A complex of a substitutional Cl impurity at the O site and a substitutional Si impurity at the Zr site in monoclinic zirconium oxide (charge 0, spin 1/2, on the O site with 3 Zr at a mean 2.09 Å, about C1 symmetry, nucleus: Cl with 1 Si at 2.35 Å, 2 Zr at 2.54 Å and 1 O at 2.70 Å, part of the defect, 2.54 Å from the atom with the most spin) was studied in HSE06 (remark: this charge is never the stable one; the isotropic part lacks core polarization; in a test radical the isotropic part was over 25% off the all-electron value), where its isotropic part of the ³⁵Cl hyperfine interaction equals 0.47 MHz and its b(³⁵Cl) (with A∥ = a + 2b) equals 0.63 MHz.